Calculated properties

At the HSE06 hybrid DFT level, substitutional C on the Si site near the interface of nitrided SiO2 on 4H-SiC(11-20) (3.7 Å into the 4H-SiC from interface 1, at a site bonded to 4 C) (remark: one site in one model) shows a net spin moment (charge state -1) of 1 μB, a length of the C atom's shortest bond, to C (charge state -1) of 1.559 Å, an intrinsic atomic orbital (IAO) charge of the C atom (charge state -1) of -0.02 e and a largest Hirshfeld spin of one atom, on C (charge state -1) of 0.45 μB.
According to PBEsol ΔSCF on r2SCAN+rVV10 geometries, a surface O atom (bonded to 2 Ga, and to Ti of the adsorbate; 1.8 Å below the adsorbate-free surface's top heavy atom) beside the adsorbed product of the step O-H* + TiCl4 → O-TiCl3* + HCl on hydroxyl-terminated beta-Ga2O3 (010) surface carrying 5.8 OH/nm² at terminal sites and 5.8 OH/nm² at bridging sites (coverage 0.73 per nm²) (remark: its lab check passed, but had no case like this; the product may have lower forms) has a core-level O 1s binding energy (from the vacuum level of the adsorbate-free surface, calibrated to one measured line) of 536.00 eV and a core-level O 1s binding-energy shift (relative to the substrate's own line) of 0.23 eV.
At the HSE06 on r2SCAN geometries level, an In atom (bonded to 6 O; 3.71 Å from the defect) at interstitial H (charge -1; as H on metal; nearest metals Ga at 1.6 Å, Ga at 1.9 Å, Ga at 2.6 Å, Ga at 2.9 Å and Ga at 3.0 Å) in amorphous In-Ga-O with In:Ga = 1:5 (remark: such values missed their lab check, which had only other elements; a learned potential made the glass; usually not the lowest form at this charge; the sign means little, as η is near 1) shows a quadrupole coupling C_Q of ¹¹⁵In of -282 MHz.
According to r2SCAN on HSE06 geometries, a Sn_Si-Te_Si pair in silicon (charge +1, spin 1/2, about C3v symmetry, nucleus: Si with 3 Si at 2.33 to 2.34 Å and 1 Te at 2.63 Å, with the most spin, mean of 3 alike) (remark: probably depends on the cell's size; the isotropic part lacks core polarization) has an isotropic ²⁹Si hyperfine coupling a of -20.3 MHz and an axial ²⁹Si hyperfine coupling b (A∥ = a + 2b) of -10.9 MHz.